KPaF6 (P-31c) by r²SCAN → theoretical density 3.99 g/cc, cohesion energy 5.40 eV per atom
rhombohedral scandium iodide (ScI₃) (R3̄) by r2SCAN+D4 → theoretical density 4.55 g/cc [experimental value: density = 4.65 g/cm³]
tetragonal VRe₄B₃ (I4/mcm) by r²SCAN → theoretical density 15.83 g/cc, energy relative to the most stable decomposition products 133 meV/atom, cohesion energy 6.98 eV per atom, DOS at E_F 0.54 per eV per atom
LiYRh4B4 (F222) by PBE → theoretical density 6.53 g/cc, energy relative to the most stable decomposition products 68 meV/atom, cohesion energy 5.91 eV per atom, DOS at E_F 0.19 per eV per atom